DFT results

Formula, Space group, Functional, Remark, E_f [eV per atom]
Nb7Cr, I4/mmm, MACE-MPA-0 (machine-learned potential), -, 0.04
Y2TiPd6, P6/mmm, r²SCAN, doubtful: it includes the strain energy of another functional's geometry, -0.53